Computed values

With r2SCAN meta-GGA, we obtain for monoclinic LiBrO4·H2O in C2/c, No. 15 a bulk modulus K of 28 GPa.

With r2SCAN meta-GGA, we obtain for Y5In2Ga2 in Cmce a first-neighbor distance r(Ga–Ga) of 2.59 Å, a shortest Y–Ga bond length of 3.03 Å and a shortest Y–In bond length of 3.13 Å.

With r²SCAN+rVV10, we obtain for cubic AuBi2 in Fm-3m, No. 225 an Au 5d contribution to N(EF) in states per eV per Au atom of 0.083, a Bi 6s contribution to N(EF) in states per eV per Bi atom of 0.024 and a Bi 6p contribution to N(EF) in states per eV per Bi atom of 0.31.

Calculations on ScRhP in Pnma with r2SCAN meta-GGA yield a shortest Rh–P bond length of 2.40 Å and a shortest Sc–P bond length of 2.70 Å.

Calculations on cubic FeNiRuGe in F-43m, No. 216 with r2SCAN meta-GGA yield a ⟨V_Bader⟩(Fe) of 10.2 Å^3, a ⟨V_Bader⟩(Ni) of 11.3 Å^3, a ⟨V_Bader⟩(Ru) of 15.8 Å^3 and a ⟨V_Bader⟩(Ge) of 13.0 Å^3.

With r2SCAN meta-GGA, we obtain for trigonal HfTiInN in P-3m1, No. 164 a shortest Ti–N bond length of 2.11 Å, a shortest Hf–N bond length of 2.23 Å and a shortest Ti–In bond length of 2.98 Å.

With r2SCAN meta-GGA, we obtain for monoclinic Ho4Ni11In20 in C2/m, No. 12 a ⟨V_Bader⟩(Ho) of 17.1 Å^3, a ⟨V_Bader⟩(Ni) of 15.7 Å^3 and a ⟨V_Bader⟩(In) of 20.7 Å^3.

Calculations on KTl3In2I6 in C2/m with r²SCAN+rVV10 shifted to the HSE06 gap yield a computed absorption onset relative to the band gap of 0.09 eV, a photon energy hν at the 10 per micron onset of direct absorption of 3.10 eV, an optical absorption coefficient for vertical transitions at a wavelength of 589 nm of 0.00 per μm and a theoretical maximum power conversion efficiency of a 0.5 μm thick solar cell from direct absorption of 11.5 %.